| Compound | Symmetry | Case | Method | Remark | ²⁷Al isotropic hyperfine coupling constant [MHz] | ²⁷Al dipolar hyperfine coupling b (A∥ = a_iso + 2b) [MHz] |
|---|---|---|---|---|---|---|
| theta-Al2O3 | C2/m | vacancy of Al next to a vacancy of O, charge +2, spin 3/2, on the Al site with 4 O at a mean 1.77 Å and the O site with 3 Al at a mean 1.83 Å, about Cs symmetry, nucleus: Al with 4 O at 1.76 to 1.79 Å, 5.98 Å from the atom with the most spin, mean of 2 alike | hybrid DFT (HSE06) | the ground state is unsure; the isotropic part lacks core polarization | -4.69 | 0.34 |